According to LAK on r2SCAN geometries, an In atom (bonded to 4 O and 1 H; to 5 O without the defect; 1.87 Å from the defect) at an O vacancy holding one H (charge +1; as H on metal; the missing O was bonded to 1 In, 1 Ga and 2 Zn; nearest metals Ga at 1.8 Å, Zn at 2.0 Å, In at 2.1 Å, Zn at 2.7 Å and Zn at 3.0 Å) in amorphous multicomponent oxide with In, Ga and Zn cations in a mole ratio of 5:1:6 (remark: such values missed their lab check, which had only other elements; a learned potential made the glass) has a QCC C_Q for In-115 of -172 MHz.
At the r2SCAN with semicore states level, an In atom (bonded to 5 O at 2.11 to 2.16 Å) in amorphous In-Zn-O with In:Zn = 1:3 (defect-free, melt-quenched sample 4) (remark: such values missed their lab check, which had only other elements; a learned potential made the glass) shows a QCC C_Q for In-115 of 245 MHz.
At the LAK on r2SCAN geometries level, an In atom (bonded to 5 O; 3.39 Å from the defect) at an O vacancy holding two H (charge 0; as two H on metals; the missing O was bonded to 2 Ga and 1 Zn; nearest metals Ga at 1.9 Å, Zn at 2.1 Å, Ga at 2.2 Å, In at 3.4 Å and Ga at 3.7 Å) in InGaZnO<sub>4</sub> in a low-density amorphous state at 5.24 g/cm³ (remark: such values missed their lab check, which had only other elements; a learned potential made the glass) shows a QCC C_Q for In-115 of -267 MHz.
At the r²SCAN level, an In atom (bonded to 6 O at 2.11 to 2.33 Å) in amorphous multicomponent oxide with In, Ga and Zn cations in a mole ratio of 3:1:2 (defect-free, melt-quenched sample 7) (remark: such values missed their lab check, which had only other elements; a learned potential made the glass) shows a QCC C_Q for In-115 of -66 MHz and a η<sub>Q</sub> of 0.67.
According to LAK on r2SCAN geometries, an In atom (bonded to 5 O; 2.80 Å from the defect) at an O vacancy holding one H (charge -1; as H on metal; the missing O was bonded to 2 In and 1 Ga; nearest metals Ga at 1.5 Å, In at 1.7 Å, In at 2.3 Å, Ga at 3.8 Å and In at 3.9 Å) in amorphous multicomponent oxide with In, Ga and Zn cations in a mole ratio of 2:1:1 (remark: such values missed their lab check, which had only other elements; a learned potential made the glass; metals trap two of the electrons, and in HSE06 such forms are almost never as stable as charge +1) has a QCC C_Q for In-115 of -345 MHz.
According to LAK on r2SCAN geometries, an In atom (bonded to 4 O at 2.07 to 2.12 Å) in amorphous In-Ga-O with In:Ga = 2:1 (defect-free, melt-quenched sample 2) (remark: such values missed their lab check, which had only other elements; a learned potential made the glass; the sign means little, as η is near 1) has a QCC C_Q for In-115 of -169 MHz.
At the r²SCAN level, an In atom (bonded to 5 O; 2.63 Å from the defect) at an O vacancy holding one H (charge -1; as H on metal; the missing O was bonded to 4 In; nearest metals In at 2.2 Å, In at 2.4 Å, In at 2.5 Å, In at 2.6 Å and In at 2.6 Å) in amorphous multicomponent oxide with In, Ga and Zn cations in a mole ratio of 10:1:1 (remark: such values missed their lab check, which had only other elements; a learned potential made the glass; it may ionize in a larger cell; metals trap two of the electrons, and in HSE06 such forms are almost never as stable as charge +1) shows a QCC C_Q for In-115 of -368 MHz and a η<sub>Q</sub> of 0.54.
According to HSE06 on r2SCAN geometries, an In atom (bonded to 5 O at 2.07 to 2.29 Å) (the higher in coupling of 2 such) in amorphous In-Ga oxide (In:Ga = 3:1) (defect-free, quenched sample 2) (remark: such values missed their lab check, which had only other elements; a learned potential made the glass) has a QCC C_Q for In-115 of 238 MHz.
According to r²SCAN, an In atom (bonded to 5 O; 3.86 Å from the defect) at an O vacancy holding two H (charge +2; as one H on metal and a hydroxyl; the missing O was bonded to 1 In and 2 Ga; nearest metals Ga at 2.0 Å, In at 2.0 Å, Ga at 2.5 Å, Zn at 3.5 Å and Ga at 3.5 Å) in amorphous In-Ga-Zn oxide (In:Ga:Zn = 2:3:1) (remark: such values missed their lab check, which had only other elements; a learned potential made the glass) has a QCC C_Q for In-115 of 208 MHz and a η<sub>Q</sub> of 0.35.
According to HSE06 on r2SCAN geometries, an In atom (with a share of the trapped electrons; neighbours O at 2.07, 2.21, 2.24 and 2.33 Å; nearest metal In at 2.84 Å; 2.47 Å from the defect) at interstitial H (charge -1; as a hydroxyl; nearest metals In at 2.4 Å, In at 2.5 Å, In at 2.8 Å, In at 2.9 Å and In at 2.9 Å) in amorphous In-Ga-Zn oxide (In:Ga:Zn = 4:1:1) (remark: such values missed their lab check, which had only other elements; a learned potential made the glass; it may ionize in a larger cell; metals trap two of the electrons, and in HSE06 such forms are almost never as stable as charge +1; includes a lasting rearrangement of the glass) has a QCC C_Q for In-115 of -153 MHz and a η<sub>Q</sub> of 0.78.
According to LAK on r2SCAN geometries, an In atom (neighbours O at 2.12, 2.16, 2.17, 2.20 and 2.33 Å; H at 1.90 Å; nearest metal In at 3.21 Å; 1.9 Å from the defect) at an O vacancy holding two H (charge 0; as two H on metals; the missing O was bonded to 4 In; nearest metals In at 2.0 Å, In at 2.2 Å, In at 2.3 Å, In at 2.6 Å and In at 3.7 Å) in In<sub>2</sub>O<sub>3</sub> in the amorphous state (remark: such values missed their lab check, which had only other elements; a learned potential made the glass) has a QCC C_Q for In-115 of 137 MHz and a η<sub>Q</sub> of 0.03.
According to r²SCAN, an In atom (bonded to 5 O and 1 H; to 6 O without the defect; 1.98 Å from the defect) at interstitial H (charge -1; as H on metal; nearest metals In at 1.9 Å, In at 2.0 Å, Ga at 2.8 Å, Ga at 3.0 Å and In at 3.3 Å) in amorphous multicomponent oxide with In, Ga and Zn cations in a mole ratio of 2:2:1 (remark: such values missed their lab check, which had only other elements; a learned potential made the glass; usually not the lowest form at this charge) has a QCC C_Q for In-115 of 253 MHz and a η<sub>Q</sub> of 0.71.
At the LAK on r2SCAN geometries level, an In atom (bonded to 5 O; 2.86 Å from the defect) at an O vacancy (charge 0; the missing O was bonded to 2 In and 2 Ga; nearest metals In at 1.9 Å, Ga at 2.2 Å, In at 2.3 Å, Ga at 2.4 Å and In at 2.9 Å) in amorphous In-Ga-Zn oxide (In:Ga:Zn = 3:2:1) (remark: such values missed their lab check, which had only other elements; a learned potential made the glass) shows a QCC C_Q for In-115 of 86 MHz.
At the LAK on r2SCAN geometries level, an In atom (bonded to 6 O at 2.16 to 2.38 Å) in amorphous In-Zn-O with In:Zn = 1:1 (defect-free, melt-quenched sample 3) (remark: such values missed their lab check, which had only other elements; a learned potential made the glass) shows a QCC C_Q for In-115 of -144 MHz.
At the LAK on r2SCAN geometries level, an In atom (bonded to 5 O; 3.45 Å from the defect) at an O vacancy (charge 0; the missing O was bonded to 1 In and 2 Ga; nearest metals Ga at 1.6 Å, In at 1.7 Å, Ga at 2.4 Å, Zn at 2.6 Å and In at 3.4 Å) in amorphous multicomponent oxide with In, Ga and Zn cations in a mole ratio of 3:1:1 (remark: such values missed their lab check, which had only other elements; a learned potential made the glass) shows a QCC C_Q for In-115 of -215 MHz.
According to r²SCAN, an In atom (bonded to 5 O; 3.93 Å from the defect) at an O vacancy holding two H (charge 0; as two H on metals; the missing O was bonded to 1 In, 1 Ga and 2 Zn; nearest metals Ga at 1.9 Å, Zn at 2.1 Å, Zn at 2.1 Å, In at 2.4 Å and Zn at 3.3 Å) in amorphous multicomponent oxide with In, Ga and Zn cations in a mole ratio of 2:1:3 (remark: such values missed their lab check, which had only other elements; a learned potential made the glass) has a QCC C_Q for In-115 of -303 MHz and a η<sub>Q</sub> of 0.48.
At the LAK on r2SCAN geometries level, an In atom (bonded to 6 O; 3.92 Å from the defect) at interstitial H (charge -1; as H on metal; nearest metals Zn at 1.7 Å, In at 1.9 Å, In at 2.9 Å, Zn at 3.1 Å and In at 3.5 Å) in amorphous multicomponent oxide with In, Ga and Zn cations in a mole ratio of 5:1:3 (remark: such values missed their lab check, which had only other elements; a learned potential made the glass; usually not the lowest form at this charge; includes a lasting rearrangement of the glass) shows a QCC C_Q for In-115 of 133 MHz.
According to r²SCAN, an In atom (bonded to 5 O at 2.07 to 2.23 Å) in amorphous multicomponent oxide with In, Ga and Zn cations in a mole ratio of 1:3:2 (defect-free, melt-quenched sample 7) (remark: such values missed their lab check, which had only other elements; a learned potential made the glass) has a QCC C_Q for In-115 of -223 MHz and a η<sub>Q</sub> of 0.32.
According to LAK on r2SCAN geometries, an In atom (bonded to 5 O; to 6 O without the defect; 3.83 Å from the defect) at an O vacancy holding two H (charge 0; as two H on metals; the missing O was bonded to 1 Ga and 2 Zn; nearest metals Zn at 1.8 Å, Zn at 1.9 Å, Ga at 2.4 Å, Zn at 3.3 Å and Ga at 3.3 Å) in amorphous multicomponent oxide with In, Ga and Zn cations in a mole ratio of 1:1:4 (remark: such values missed their lab check, which had only other elements; a learned potential made the glass; the sign means little, as η is near 1) has a QCC C_Q for In-115 of 225 MHz.
According to r²SCAN, an In atom (bonded to 5 O; 3.16 Å from the defect) at an O vacancy holding one H (charge +1; as H on metal; the missing O was bonded to 1 In and 2 Ga; nearest metals Ga at 1.9 Å, Ga at 2.0 Å, In at 2.3 Å, In at 3.3 Å and Ga at 3.5 Å) in amorphous In-Ga oxide (In:Ga = 1:2) (remark: such values missed their lab check, which had only other elements; a learned potential made the glass) has a QCC C_Q for In-115 of -200 MHz and a η<sub>Q</sub> of 0.52.
At the HSE06 on r2SCAN geometries level, an In atom (bonded to 6 O at 2.11 to 2.32 Å) in amorphous In-Ga-Zn oxide (In:Ga:Zn = 1:1:2) (defect-free, quenched sample 4) (remark: such values missed their lab check, which had only other elements; a learned potential made the glass) shows a QCC C_Q for In-115 of 176 MHz.
According to r2SCAN with semicore states, an In atom (bonded to 6 O at 2.11 to 2.36 Å) in amorphous In-Zn-O with In:Zn = 1:2 (defect-free, melt-quenched sample 1) (remark: such values missed their lab check, which had only other elements; a learned potential made the glass) has a QCC C_Q for In-115 of 288 MHz.
At the r²SCAN level, an In atom (bonded to 6 O; to 5 O without the defect; 2.68 Å from the defect) at interstitial H (charge -1; as a hydroxyl; nearest metals Zn at 2.5 Å, Zn at 2.6 Å, In at 2.7 Å, Ga at 3.0 Å and Zn at 3.0 Å) in amorphous multicomponent oxide with In, Ga and Zn cations in a mole ratio of 1:3:6 (remark: such values missed their lab check, which had only other elements; a learned potential made the glass; it may ionize in a larger cell; metals trap two of the electrons, and in HSE06 such forms are almost never as stable as charge +1; includes a lasting rearrangement of the glass) shows a QCC C_Q for In-115 of -198 MHz and a η<sub>Q</sub> of 0.67.
At the r²SCAN level, an In atom (bonded to 5 O at 2.08 to 2.18 Å) in amorphous multicomponent oxide with In, Ga and Zn cations in a mole ratio of 1:2:1 (defect-free, melt-quenched sample 3) (remark: such values missed their lab check, which had only other elements; a learned potential made the glass) shows a QCC C_Q for In-115 of 288 MHz and a η<sub>Q</sub> of 0.39.